Calculated properties

crystal; symmetry; system; functional; remark; result; measured
AlCa2Ni2; Immm, orthorhombic; -; PBEsol; -; atomic volume 19.1 Å3/atom; -
CoO6PSr2; Fm-3m, cubic; -; PET-OMat-S (machine-learned potential); -; bulk modulus B_0 131 GPa; -
HfTe8TiZr2; P2/m, monoclinic; at 8 GPa; TM; -; density of states within about 0.4 eV of the Fermi energy 0.360 states/eV per atom; -
C5H6N2O5; P-1, triclinic; at 6 GPa; HSE06+D3; -; "ρ_calc 2.192 g/cm3; average nearest-neighbor distance 1.114 Å; min. C–1NN distance 1.072 Å; first-shell C bond distance (max.) 1.480 Å; volume change -19.86 %"; -
CaO4Sr3; Cmmm, orthorhombic; -; WC; -; "arithmetic mean of the Voigt and Reuss shear moduli 65.99 GPa; Young's modulus E in the Hill approximation 162.2 GPa; ν (Hill average) 0.229; polycrystalline longitudinal sound velocity 6.306 km/s; transverse acoustic velocity v_T in polycrystalline form 3.737 km/s"; -
B2GeMgN4; I-42m, tetragonal; -; PBEsol; -; hole eff. mass (directional harmonic avg.) 0.675 mₑ; -
Pt3Se10SnTi; P3m1, trigonal; -; HSE06; doubtful: it includes the strain energy of another functional's geometry; E_form -0.61 eV per atom; -
TiBrI2; Ama2; +3% uniaxial strain along [010]; PBEsol+SOC; -; maximum absolute m_orb over all atomic sites 0.024 μ_B; -
Al4GaNP4; Imm2, orthorhombic; -1% uniaxial strain along [001]; TASK; -; computed energy band gap 1.37 eV; -
Ge2InLaO7; C2/m, monoclinic; -; PBEsol; -; mean La-site bond distance (CN = 6) 2.424 Å; -
ZrMn2Zn3; P4/mmm; -3% biaxial strain in the (001) plane; r2SCAN; -; computed energy band gap 0.00 eV; -
Cl6Mg2Pb; P-31m, trigonal; +3% biaxial strain in the (0001) plane, other dimensions held; r2SCAN; doubtful; m_e* 0.92 mₑ; -
CoNiCl6; P-31m; -; LDA; -; "spin polarization around the Fermi energy 32.61 %; largest single-site spin moment (m_max) 0.707 μ_B"; -
Bi2Hf6P; P-62m, hexagonal; -; PBEsol; -; "optical reflectance for 589 nm light 60.03 %; imaginary part of the refractive index at 589 nm 3.859; RI at 193 nm 1.923; imaginary part of the refractive index at 193 nm 2.332"; -
AgBaGaMg; R3m, rhombohedral; -; r2SCAN; -; "a-axis length 4.731 Å; lattice parameter c 17.58 Å; ρ_calc 4.959 g/cm3; average nearest-neighbor distance 2.905 Å; min. Ag–1NN distance 2.759 Å; first-shell Ag bond distance (max.) 2.892 Å"; -
alpha-tin monoselenide; -; +1.12% shear strain between [010] and [001]; OFR2; -; m_e* 0.22 mₑ; -
Cd2SSnTe2; P-3m1, trigonal; on the lattice of SnGe2STe2; PBEsol; -; density of states within about 0.2 eV of the Fermi energy 0.172 states/eV per atom; -
CuSb3Ta2; P-4m2, tetragonal; -; MACE-MPA-0 (machine-learned potential); -; bulk modulus B_0 146 GPa; -
InSb2Zn2; I4/mmm, tetragonal; +2.4% biaxial strain in the (110) plane; r2SCAN+SOC; -; atomic volume 25.8 Å3/atom; -
BeCu3Te4; P-43m, cubic; -; r2SCAN+D3(BJ); -; density of states within about 0.2 eV of the Fermi energy 0.568 states/eV per atom; -
Au5Ca; P6/mmm, hexagonal; -; PET-OMat-S (machine-learned potential); -; "arithmetic mean of the Voigt and Reuss shear moduli 19.38 GPa; Young's modulus E in the Hill approximation 54.36 GPa; C11 120.6 GPa; C12 71.49 GPa; C13 78.41 GPa; C33 141.0 GPa"; -
AsB2P; R3m, rhombohedral; +2.4% biaxial strain in the (10-10) plane; HSE06; -; m_e* 0.29 mₑ; -
HHfITe; R3m, rhombohedral; +2.25% shear strain between [1-100] and [0001]; DD-PBE0; -; computed smallest direct gap 2.570 eV; -
Lu2NbO8Ta; P2, monoclinic; -; HSE06; -; computed energy band gap 5.15 eV; -
F2O6P2Si; P-3, trigonal; +1.5% biaxial strain in the (0001) plane; GLLB-SC; doubtful; hole eff. mass (directional harmonic avg.) 3.115 mₑ; -
Fe6InSb; P4/mmm, tetragonal; +3.6% biaxial strain in the (001) plane; HSE06; -; computed energy band gap 0.00 eV; -
Na2PTe4Tl; I-42m, tetragonal; -; LDA; doubtful: it relaxed to a cell whose proportions differ from the given one's by over 8%; E_form -0.30 eV per atom; -
CuGa4MnSc2; Amm2, orthorhombic; -; LDA; -; computed energy band gap 0.00 eV; -
AgCu4Ir3; Cm, monoclinic; +1% biaxial strain in the (001) plane; PBEsol; -; "density of states within about 0.2 eV of the Fermi energy 1.052 states/eV per atom; strain energy 2.436 meV/atom; mean in-plane stress σ_∥ (positive = tensile) 2.856 GPa"; -
GePRh2Y; I4mm, tetragonal; -; OFR2; -; density of states within about 0.2 eV of the Fermi energy 0.563 states/eV per atom; -
CO2; Pa-3; -; HSE06+D3; -; "a-axis length 5.677 Å; ρ_calc 1.597 g/cm3; average nearest-neighbor distance 1.162 Å; min. C–1NN distance 1.162 Å; first-shell C bond distance (max.) 1.162 Å"; a = 5.63 Å (C2 type), density = 1.56 g/cm³ (cubic, 194 K)
Ba5O15Sb3Ta; P3m1, trigonal; on the lattice of Sr5TaSb3O15; mBJ; -; computed smallest direct gap 2.535 eV; -